Computed values

We ran rev-vdW-DF2 on ZnCuW2S8 (C2) and found that its DOS near EF (about ±0.4 eV) is 0.351 states/eV per atom and its ΔH_mix relative to ZnWS4 (C2/c) and CuWS4 (C2/c) is 5.719 meV/atom.

When Sn2CdPbSe3S (Cm, no. 8) is calculated with LDA (remark: doubtful: the cell and its end members may not have kept one structure), the ΔH_mix relative to PbCdSn2Se4 (C2/m) and PbCdSn2S4 (C2/m) is 2.899 meV/atom.

We ran PET-MAD-S 1.6 (machine-learned potential) on a (100) slab of PtIn5 intermetallic (I4/mcm, no. 140) (t_film = 7.0 Å) and found that its surface energy per unit area is 0.57 J/m2.

When a neutral Sb-on-Pd antisite (site 2 of 2) in Pd6InSb (P-6m2) (24-atom cell) is calculated with BLYP, the DOS near EF (about ±0.4 eV) is 0.461 states/eV per atom.

When a (100) slab of iron palladium aluminum boride Fe2PdAl2B2 (Cmmm, no. 65) (t_film = 7.2 Å) is calculated with r²SCAN, the DOS near EF (about ±0.2 eV) is 0.406 states/eV per atom, the spin polarisation of the electronic states near the Fermi level is -31.83 % and the largest on-site spin moment is 2.153 μ_B.

When GdPdBi (F-43m) is calculated with GGA-PBEsol, the cell volume per atom is 24.7 Å^3/atom.

We ran r²SCAN on the titanium niobium carbide Ti3Nb3C2 (Pmm2, no. 25) and found that its cell volume per atom is 14.8 Å^3/atom.

We ran GGA-PBEsol on In2K2I5Br (P1, no. 1) and found that its average electron effective mass is 0.31 m_0.

We ran r²SCAN+SOC on InGaSb2 (C222) and found that its DOS near EF (about ±0.4 eV) is 0.396 states/eV per atom.

When B-site Li in zinc-blende BAs (1/27 substitution) is calculated with r²SCAN, the lattice parameter a is 4.806 angstrom, the average distance from the dopant site to its 4 nearest neighbors is 2.222 angstrom and the ΔV_atom/V_atom is 1.383 %.

We ran r²SCAN on Mn-site Lu in CrB-type MnB (with 25% lutetium) and found that its DOS near EF (about ±0.4 eV) is 0.437 states/eV per atom, its spin polarisation of the electronic states near the Fermi level is -14.93 %, its total spin moment per cell is 7.969 μ_B and its largest on-site spin moment is 3.097 μ_B.

When a neutral Fe-on-Ge antisite (site 2 of 3) in magnesium iron germanide MgFe6Ge6 (P6/mmm, no. 191) (39-atom supercell) is calculated with GGA-PBEsol, the DOS near EF (about ±0.4 eV) is 0.786 states/eV per atom, the spin polarisation of the electronic states near the Fermi level is -47.39 %, the total spin moment per cell is 26.62 μ_B and the largest on-site spin moment is 2.752 μ_B.

We ran GGA-PBEsol on ScIrGa (Pnma) and found that its DOS near EF (about ±0.4 eV) is 0.524 states/eV per atom.

We ran r²SCAN on Cr-site Ir in B1 CrN (1/16 substitution) (remark: not the ground state) and found that its DOS near EF (about ±0.4 eV) is 0.339 states/eV per atom, its spin polarisation of the electronic states near the Fermi level is 93.11 %, its total spin moment per cell is 45 μ_B and its largest on-site spin moment is 2.661 μ_B.

When a (110) slab of palladium nickel antimonide PdNiSb (F-43m, no. 216) (t_film = 10.4 Å) is calculated with r²SCAN+rVV10, the surface energy per unit area is 1.42 J/m2.

When a sheet of WMoS4 (Cmm2) (4 layers) is calculated with r²SCAN+D3(BJ), the mean nearest-neighbour (NN) spacing is 2.400 angstrom, the vertical distance between the top and bottom atoms is 21.96 angstrom and the mean layer spacing is 6.281 angstrom.

We ran GGA-PBEsol on Hf4IrCo3 intermetallic (R-3m, no. 166) and found that its DOS near EF (about ±0.4 eV) is 0.924 states/eV per atom, its spin polarisation of the electronic states near the Fermi level is -8.50 % and its largest on-site spin moment is 0.801 μ_B.

When CrPd3Au intermetallic (C2/c, no. 15) is calculated with PBEsol+DMFT (remark: not the ground state), the largest screened d-shell local moment in the paramagnetic phase is 4.257 μ_B and the max. instantaneous d moment is 4.355 μ_B.

We ran GGA-PBEsol on a (110) slab of TaMn4Al3 intermetallic (P4/mmm, no. 123) (t_film = 10.6 Å) and found that its surface energy per unit area is 2.23 J/m2.

When a (010) slab of V3W2Mo3 intermetallic (Immm, no. 71) (t_film = 6.5 Å) is calculated with HSE, the calculated E_gap is 0.00 eV.

We ran PBEsol+DMFT on Ag-site Pb (site 1 of 2) in CoAg intermetallic (P3m1, no. 156) (1/18 substitution) and found that its largest screened d-shell local moment in the paramagnetic phase is 1.757 μ_B and its max. instantaneous d moment is 1.940 μ_B.

When the (010) surface of Mn2SbVO6 (P21/c) (5.4 Å film) is calculated with HSE (remark: not the ground state), the net magnetization is 1.00 μB per atom.

We ran HSE on a neutral native K interstitial in potassium phosphide K2P3 (Fddd, no. 70) (40-atom supercell) and found that its calculated largest energy gap near the Fermi level is 1.452 eV and its calculated HOMO-LUMO energy gap ΔEHL is 0.000 eV.

We ran HSE on Au substituting for Cd (next to 4 Se) in Cd3Zn2Se2Te3 (Cm) (1 in 9) and found that its calculated largest energy gap near the Fermi level is 1.321 eV and its calculated HOMO-LUMO energy gap ΔEHL is 0.000 eV.

We ran HSE on CuAlTe2 (I-42d) and found that its incompressibility is 54 GPa.

We ran r²SCAN on V2Ti4C3N3 (P3m1, no. 156) and found that its lattice parameter a is 2.987 angstrom and its unit-cell edge length c is 14.62 angstrom.

When Sn substituting for Zn in kesterite Cu2ZnGeS4 (I-4) (1 in 5) is calculated with HSE (remark: doubtful: it includes the strain energy of another functional's geometry), the ΔE_sub is 2.58 eV.

When Ga3InP3Sb (P3m1, no. 156) is calculated with HSE12s, the calculated largest energy gap near the Fermi level is 0.379 eV and the calculated HOMO-LUMO energy gap ΔEHL is 0.379 eV.

When a (110) slab of SrSc4Zn5 intermetallic (P4/mmm, no. 123) (t_film = 9.6 Å) is calculated with r²SCAN+SOC (remark: doubtful: it includes the strain energy of another functional's geometry), the surface energy per unit area is 1.12 J/m2.

When a neutral Li-on-K antisite in potassium lithium magnesium oxide KLiMgO2 (C2/m, no. 12) (30-atom supercell) is calculated with LDA, the calculated largest energy gap near the Fermi level is 3.191 eV and the calculated HOMO-LUMO energy gap ΔEHL is 3.191 eV.

We ran r²SCAN on a (001) slab of Pd3AuZn intermetallic (C2/c, no. 15) (t_film = 6.8 Å) and found that its mean nearest-neighbour (NN) spacing is 2.702 angstrom, its slab thickness between the outermost nuclei is 4.752 angstrom and its minimum distance between any two atoms is 2.645 angstrom.

We ran HSEsol+SOC on the cadmium sulfide CdS (Pmmn, no. 59) and found that its calculated Eg (direct) is 2.042 eV. When CdS (P63mc) is measured, the band gap is 2.53 eV (298 K).